{"compound": "monoclinic Ca2YHfAs4", "space_group": "P2/m, monoclinic", "method": "r²SCAN", "interband ε_2 averaged over 800–2500 nm": 13}